DFT results

r2SCAN run on Mn2FeH2 (space group I4/mmm) finished: maximum atomic magnetic moment μ_max = 2.85 Bohr magnetons, saturation magnetization = 0.00 T, absolute DOS spin polarization at E_F = 0.0 %, energy by which FM order is favored over the best competing order = -8 meV per magnetic atom
r2SCAN, static, by perturbation theory run on MoRbO3F (space group #8) finished: powder-averaged static SHG coefficient = 12.90 pm/V, maximum static SHG coefficient for parallel polarizations = 20.93 pm/V
r2SCAN run on double perovskite NbLuBa2O6 finished: theoretical lowest direct bandgap = 3.47 eV
r2SCAN+D4 run on AlPBr4Cl4 (space group #115) finished: atomic volume = 30 Å³ per atom
r2SCAN run on Zn2Ir5GeB2 (space group #47) finished: total magnetic moment per atom = 0.0 μ_B/atom
PBEsol, quasi-harmonic to first order run on CaBe2Ge2-type Ni2NdAs2 finished: α_L (directional mean, 300 K, PBEsol) = 12.3 ppm/K, mean linear CTE (300–1000 K, PBEsol) = 12.9 ppm/K, GGA-PBEsol mean Grüneisen coefficient at 300 K = 2.00, (∂P/∂T)_V at 300 K from PBEsol = 4.89 MPa/K
BEEF-vdW run on Cu5Yb (space group #191) finished: formation enthalpy = -0.2 eV/atom
HSE06 run on NbCa3LiN4 (space group #2) finished: theoretical lowest direct bandgap = 3.29 eV
r2SCAN, from the optical spectrum run on Pd4Na7As (space group #156) finished: free-carrier plasma energy = 2.78 eV
r2SCAN run on La3Ga5SiO14 (space group P3) finished: formation enthalpy = -2.8 eV/atom
r2SCAN run on LaThIrC2 (space group I4mm) finished: total magnetic moment per atom = 0.0 μ_B/atom
r2SCAN run on TlCaLi (space group #187) finished: total magnetic moment per atom = 0.0 μ_B/atom
r2SCAN+rVV10 run on K2BaCu3As3 (space group R-3c) finished: formation enthalpy = -0.5 eV/atom
HSE06+D3 run on ordered In0.5Al0.5Cl2 (space group #88) finished: total magnetic moment per atom = 0.0 μ_B/atom
HSE06 run on CdLi4Sb2 (space group #160) finished: theoretical energy band gap = 1.0 eV
r2SCAN run on CaNbO4H (space group #7) finished: total magnetic moment per atom = 0.0 μ_B/atom